Task: estimate the HISS result for HfTi2Fe2OsAl6 (Cm, no. 8).
Answer: enthalpy of mixing ΔH_mix from the Imm2 end members HfTi2Os3Al6 and HfTi2Fe3Al6 -11.08 meV/atom

Q: What does HSE give for HfTi2FeOs2Al6 (Imm2, no. 44) (remark: doubtful: it includes the strain energy of another functional's geometry)?
A: The enthalpy of mixing ΔH_mix from the Imm2 end members HfTi2Os3Al6 and HfTi2Fe3Al6 is -11.62 meV/atom.